Simulation summary

| compound | case | method | remark | result |
|---|---|---|---|---|
| dissociation of adsorbed SiF<sub>2</sub>I into SiF<sub>2</sub>* and I* on Si-terminated TaSi<sub>2</sub>(10-12) | - | optB88-vdW//rev-vdW-DF2 | not checked against measurements; the surface itself rearranges | reaction energy relative to isolated adsorbed species, without coadsorbate interactions -0.28 eV |
| reaction MoO(acac)2* → Mo(acac)2* + O* on Mo(321) | acac: acetylacetonate | RPBE//rev-vdW-DF2 | this method puts whole depositions too far uphill | reaction energy relative to isolated adsorbed species, without coadsorbate interactions -0.15 eV |
| *HN(CH<sub>3</sub>)<sub>2</sub> → *N(CH<sub>3</sub>)<sub>2</sub> + *H on the Hf/N-terminated HfN(100) facet | - | RPBE//rev-vdW-DF2 | not checked against measurements; the program warned about an electronic state | reaction energy relative to isolated adsorbed species, without coadsorbate interactions -0.68 eV |
| TiN(111) with a full monolayer of O at the next-layer N lattice sites and 1/3 ML H bonded to O | reaction C5H13O2Si* + H* → C3H8 + C2H6O2Si* at a full inhibitor layer of trimethoxy(propyl)silane (bound by Si(nPr)(OMe)3 + H* → SiC5H13O2* + CH4O; 1.8 per nm²), surface cell area 1.62 nm² | RPBE//r2SCAN+rVV10 | r2SCAN+rVV10 missed its lab check on layers' densities and losses; the gaseous product is hardly bound there | ΔE<sub>rxn</sub> (adsorbed products) 1.62 eV |
| surface step CH<sub>2</sub>NC(ads) → CH<sub>2</sub>(ads) + CN(ads) on CsCl-structured RuSi(110) with mixed Ru/Si termination | - | optB88-vdW//rev-vdW-DF2 | not checked against measurements | reaction energy relative to isolated adsorbed species, without coadsorbate interactions 0.32 eV |
| amorphous SiOCN with 11 at.% H (Si<sub>40</sub>O<sub>40</sub>N<sub>18</sub>C<sub>10</sub>H<sub>14</sub> model) | reaction Si-C + H2O → Si-OH + H-C of one molecule with one Si-C bond, at one 1.98 Å bond picked for a low transition state and for a low product, with the attacked Si bonded to 2 O, 1 N and 1 C, and the leaving C to 2 H and 2 Si at angles of 97°, 109° and 140° to the bond | r2SCAN on r2SCAN+rVV10 geometries | the same calculation in r2SCAN+rVV10 missed its lab check on reaction energies; the glass is a bond-switching model | reaction energy relative to the gas-phase molecule and the pristine glass (negative = exothermic) -2.92 eV |
| reaction Pt(acac)* + H* → Pt* + Hacac* on Pt(111) | Hacac: acetylacetone (enol), acac: acetylacetonate | optB88-vdW//rev-vdW-DF2 | this method puts whole depositions too far uphill | reaction energy relative to isolated adsorbed species, without coadsorbate interactions 0.36 eV |
| CH3CNHC(ads) → CH3CNC(ads) + H(ads) on the Rh(111) surface | - | optB88-vdW//rev-vdW-DF2 | not checked against measurements | reaction energy relative to isolated adsorbed species, without coadsorbate interactions 0.11 eV |
| otherwise H-covered 4H-SiC(0001) | reaction CH3* + H* → CH2* + H2(g) (elimination from an adsorbed fragment; the group's H leaves with the other site's H, and its C atom bonds to that site) at two neighbouring top atoms (Si-CH3 and Si-H), 0.98 nm² cell | RPBE//r2SCAN+rVV10 | not checked against measurements | E(separated products) − E(initial state) 2.26 eV; reaction energy (to the adsorbed products, before desorption) 2.30 eV; energy change on desorption of the product molecule (adsorbed → gas) -0.04 eV |
| otherwise H-covered Si(001)-2×1 under +3.0% in-plane strain | reaction Cl* + H* → HCl(g) (recombinative desorption) at the two atoms of one dimer (Si-Cl and Si-H), 2.51 nm² supercell | r2SCAN+rVV10 | not checked against measurements | net reaction energy to the desorbed, separated products 3.02 eV; surface reaction energy excluding product desorption 2.76 eV; energy needed to release the adsorbed product into the gas phase 0.26 eV |
| amorphous HfO2 with 6.7 OH per nm² | reaction O-H* + WCl5 → O-WCl4* + HCl, 1.19 nm² cell | r2SCAN+rVV10 | not checked against measurements; one patch of a glass that a learned potential made | net reaction energy with reactants and products at infinite separation and the surface annealed -2.33 eV |
| clean (100) surface of NiO | etch step CHF3(g) → CHF2 (near the surface, with no covalent bond to it) + F (on 1 Ni) (CHF3 breaking its C-F bond), 1.38 nm² supercell | r2SCAN+rVV10 | not checked against measurements; its electronic state is in doubt; no Hubbard U | reaction energy relative to the separated reactants 1.67 eV |
| CHC* dissociation into CH* and C* on the Al/Co-terminated CoAl(110) surface | - | r2SCAN+rVV10//rev-vdW-DF2 | not checked against measurements; the slab's lower magnetic state isn't used | reaction energy relative to isolated adsorbed species, without coadsorbate interactions 0.03 eV |
| amorphous SiO2 with 4.1 OH per nm² | reaction O-H* + HfCp(OMe)3 → O-Hf(OMe)3* + CpH (HfCp(OMe)3 = (cyclopentadienyl)trimethoxohafnium), 1.45 nm² cell | rev-vdW-DF2//r2SCAN+rVV10 | not checked against measurements; one patch of a glass that a learned potential made; the reference surface relaxed to a lower form; the slab has a lower form | adsorbed-product state energy with respect to the isolated reactants -1.52 eV; reaction energy from the separated reactants to the separated products -0.80 eV; energy cost of desorbing the volatile by-product 0.72 eV |
| reaction MoCp2* → Mo(cyclo[CCHCHCHCH])(Cp)* + H* on Mo/N-terminated β-Mo2N(001) | - | optB88-vdW//rev-vdW-DF2 | this method puts whole depositions too far uphill | reaction energy relative to isolated adsorbed species, without coadsorbate interactions -0.45 eV |
| *SiCl<sub>3</sub>I → *SiCl<sub>3</sub> + *I on the Co/Si-terminated CoSi(100) facet | - | optB88-vdW//rev-vdW-DF2 | not checked against measurements | reaction energy relative to isolated adsorbed species, without coadsorbate interactions -1.38 eV |
| the reaction CH3N* → CH3* + N* on Al/Ni-terminated NiAl(110) | - | optB88-vdW//rev-vdW-DF2 | not checked against measurements | reaction energy relative to isolated adsorbed species, without coadsorbate interactions 0.73 eV |
| reaction Ni(iPr-amd)* + H* → Ni* + HiPr-amd* on Ni-terminated δ-Ni2Si(100) (axes b < a < c) | HiPr-amd: N,N'-diisopropylacetamidine, iPr-amd: N,N'-diisopropylacetamidinate | r2SCAN+rVV10//rev-vdW-DF2 | this method puts whole depositions too far uphill | reaction energy relative to isolated adsorbed species, without coadsorbate interactions 0.17 eV |
| a-WO<sub>3</sub> with 4.1 OH/nm² (W native oxide model) | reaction O-H* + HfCl4 → O-HfCl3* + HCl at a full inhibitor layer of bis(dimethylamino)dimethylsilane (bound by SiMe2(NMe2)2 + 2 H* → SiC4H13N* + C2H7N; 2.0 per nm²), less one molecule per cell,, surface cell area 1.46 nm² | rev-vdW-DF2//r2SCAN+rVV10 | not checked against measurements; one patch of a glass that a learned potential made | adsorbed-product state energy with respect to the isolated reactants -1.86 eV; reaction energy from the separated reactants to the separated products -1.42 eV |
| TiSi(210) surface reaction TiCl<sub>2</sub>* → TiCl* + Cl* (Si-terminated slab, cell edges b < c < a) | - | RPBE//rev-vdW-DF2 | this method puts whole depositions too far uphill | reaction energy relative to isolated adsorbed species, without coadsorbate interactions 1.02 eV |
| glassy Al<sub>3</sub>O<sub>3</sub>N | reaction Al-N + H2O → Al-OH + H-N of one molecule with one Al-N bond, for a representative 1.89 Å bond between the Al under attack (bound to 2 O, 2 N) and the leaving-group N (bound to 4 Al, at 95°, 105° and 127° to the bond) | rev-vdW-DF2 on r2SCAN+rVV10 geometries | the same calculation in r2SCAN+rVV10 missed its lab check on reaction energies; a learned potential made the glass; other bonds change too; the search is unsure in glasses with a metal; the molecule falls apart with no barrier; the attacked bond doesn't fully break | reaction energy relative to the gas-phase molecule and the pristine glass (negative = exothermic) 0.63 eV |
| glassy LaAlO<sub>3</sub> | reaction La-O + NH3 → La-NH2 + H-O of one molecule with one La-O bond, at one typical 2.59 Å bond of the attacked LaO7 unit, leaving-group O attached to 1 Al and 3 La, its other bonds at 92°, 99° and 102° to this one | r2SCAN+rVV10 | this method missed its lab check on reaction energies; a learned potential made the glass; other bonds change too; the search is unsure in glasses with a metal | reaction energy relative to the gas-phase molecule and the pristine glass (negative = exothermic) 1.29 eV |
| dissociation of adsorbed CH<sub>3</sub>CCHC into adsorbed CH<sub>2</sub>CCHC and H on Ru(10-11) | - | rev-vdW-DF2 | not checked against measurements | reaction energy relative to isolated adsorbed species, without coadsorbate interactions -0.27 eV |
| dissociation of adsorbed CH<sub>2</sub>N into CH<sub>2</sub>* and N* on Si-terminated Mo<sub>3</sub>Si(110) | - | optB88-vdW//rev-vdW-DF2 | not checked against measurements | reaction energy relative to isolated adsorbed species, without coadsorbate interactions 0.35 eV |
| bare copper(111) | reaction [CH3S]* + Ru(tmm)(CO)3 → [CH3S]Ru(tmm)(CO)2* + CO (Ru(tmm)(CO)3 = tricarbonyl(trimethylenemethane)ruthenium) at a full inhibitor layer of methanethiol (bound by MeSH → CH3S* + ½ H2; 6.1 per nm²), less one molecule per cell,, surface cell area 1.48 nm² | optB88-vdW//r2SCAN+rVV10 | not checked against measurements; the separated products may be too high | reaction energy from the separated reactants to the separated products 0.69 eV |
| conversion of adsorbed AlH<sub>3</sub>Cl and adsorbed ScCl<sub>2</sub> into adsorbed AlH<sub>2</sub>Cl and adsorbed ScHCl<sub>2</sub> on Al/Sc-terminated Al<sub>3</sub>Sc(111) | - | optB88-vdW//rev-vdW-DF2 | this method puts whole depositions too far uphill | reaction energy relative to isolated adsorbed species, without coadsorbate interactions -0.32 eV |
| surface reaction SiH<sub>2</sub>F* → SiH<sub>2</sub>* + F* on the Si-terminated IrSi(011) surface (axes b < a < c) | - | r2SCAN+rVV10//rev-vdW-DF2 | not checked against measurements | reaction energy relative to isolated adsorbed species, without coadsorbate interactions -0.37 eV |
| amorphous MoO<sub>3</sub> with 4.1 OH/nm² (model of the native oxide on Mo) | reaction O-H* + HfCp2Cl2 → O-Hf(C5H5)2Cl* + HCl (HfCp2Cl2 = dichlorobis(cyclopentadienyl)hafnium), surface cell area 1.46 nm² | optB88-vdW//r2SCAN+rVV10 | not checked against measurements; one patch of a glass that a learned potential made | reaction energy from the separated reactants to the separated products -0.80 eV |
| amorphous Al2O3 with 7.2 OH per nm² | reaction HBpin → B(pin)* + H* (HBpin = pinacolborane), 1.11 nm² cell | ωB97M-V//r2SCAN+rVV10 | not checked against measurements; one patch of a glass that a learned potential made; the product is barely a minimum; the slab has a lower form | adsorbed-product state energy with respect to the isolated reactants -0.57 eV |
| reaction C2H6* → 2 CH3* on Si/Ti-terminated C54-TiSi2(131) (axes a < b < c) | - | r2SCAN+rVV10//rev-vdW-DF2 | not checked against measurements | reaction energy relative to isolated adsorbed species, without coadsorbate interactions 0.04 eV |
| Cu2O(100) with 5.6 bridging OH per nm² (a model of copper's native oxide) | reaction Ru(dmpd)2 → C14H21Ru* + H* (by C-H scission; Ru(dmpd)2 = bis(2,4-dimethylpentadienyl)ruthenium), 1.43 nm² cell | optB88-vdW//r2SCAN+rVV10 | not checked against measurements | adsorbed-product state energy with respect to the isolated reactants 0.31 eV |
| the reaction PH2* → PH* + H* on Ni/Si-terminated NiSi(111) | - | r2SCAN+rVV10//rev-vdW-DF2 | not checked against measurements | reaction energy relative to isolated adsorbed species, without coadsorbate interactions -0.66 eV |